Computed values

hydroxylated (101) face of α-cristobalite SiO$_{2}$ with 4.9 OH nm⁻² present as single silanols, band of the N-H stretch of NH bonded to C and Hf (one mode per cell) at the reacting site after the step O-HfCl3* + MeNH2 → O-HfCl2(NHMe)* + HCl (earlier: HfCl4 binds at O-H and loses Cl as HCl), 1.6 nm² cell by r²SCAN+rVV10 (remark: the product may have lower forms) → bond length averaged over the stretching bonds 1.018 Å, longitudinal Cartesian force constant between the bonded atoms 39.6 eV/Å²